First-principles data

CdTe(110) [F$\bar{4}$3m]/Si$_3$N$_4$(10$\bar{1}$0) [P31c] interface
functional: r2SCAN+rVV10 with HSE06 band edges
valence-band edge of the film above that of the substrate: 1.02 eV
conduction-band edge of the film above that of the substrate: -3.83 eV